r²SCAN+rVV10 gives nickel incorporated on the tantalum sublattice in wolframite-type gallium orthotantalate (1 out of 4) a substitution energy of 10.40 eV.
PET-OMat-S (machine-learned potential) predicts that lanthanum incorporated on the yttrium sublattice in delafossite YCuO2 (space group R-3m) (1 out of 7) has a substitution energy of 0.46 eV.
r²SCAN+SOC gives gallium incorporated on the tin sublattice in Ni3Sn (space group P6_3/mmc) (1 out of 6) (remark: doubtful: it includes the strain energy of another functional's geometry) a substitution energy of -0.38 eV.
DFT (LDA) gives iodine incorporated on the selenium sublattice (next to 1 As and 1 Se) in diarsenic pentaselenide (space group Fdd2) (1 out of 20) (remark: doubtful: it includes the strain energy of another functional's geometry) a substitution energy of -0.13 eV.
hybrid DFT (HSE06) predicts that copper incorporated on the nickel sublattice (11-fold site) in CaNi6As4 (space group P-6m2) (1 out of 18) has a substitution energy of 0.56 eV.
SevenNet-0 (machine-learned potential) gives silver incorporated on the gold sublattice (6-fold site) in Au7InSn2Sb2 (space group Fmmm) (1 out of 14) a substitution energy of 0.53 eV.
DFT-PBEsol predicts that yttrium incorporated on the gold sublattice in Nb3Au2 (space group I4/mmm) (1 out of 10) has a substitution energy of 0.67 eV.
hybrid DFT (HSE06) predicts that sulfur incorporated on the nitrogen sublattice in perovskite LaZrNO2 (1 out of 8) has a substitution energy of 0.88 eV.
DFT (LDA) gives fluorine incorporated on the chlorine sublattice in Cs2SnCl2At2 (space group I4/mmm) (1 out of 10) a substitution energy of -1.41 eV.
DFT-PBEsol gives germanium incorporated on the boron sublattice in NaBC (space group P6_3/mmc) (1 out of 18) a substitution energy of 2.94 eV.
hybrid DFT (HSE06) predicts that Sn substituting for As (5-fold site) in La2Pd4As3Te (space group C222) (1 in 9) has a substitution energy of 0.39 eV.
DFT (r2SCAN) gives Sb substituting for Se (next to 1 Cu, 2 Mn and 1 Rh) in CuMnRhSe4 (space group Imma) (1 in 16) (remark: not the ground state) a substitution energy of 1.13 eV.
DFT (LDA) predicts that Pb substituting for In (site 2 of 4) in In4AlAs3Sb2 (space group P1) (1 in 12) (remark: doubtful: it includes the strain energy of another functional's geometry) has a substitution energy of 1.06 eV.
PET-OMat-S (machine-learned potential) predicts that Mg substituting for Ti (6-fold site) in Ti3AlC2 (space group P63/mmc) (1 in 24) has a substitution energy of 3.63 eV.
AM05 predicts that gallium incorporated on the copper sublattice (site 1 of 2) in kesterite copper zinc tin selenide (space group I-4) (1 out of 8) (remark: doubtful: it includes the strain energy of another functional's geometry) has a substitution energy of 0.38 eV.
optB88-vdW predicts that indium incorporated on the aluminum sublattice in Y2Co3AlGe4 (space group P-4m2) (1 out of 4) (remark: doubtful: it includes the strain energy of another functional's geometry) has a substitution energy of 0.98 eV.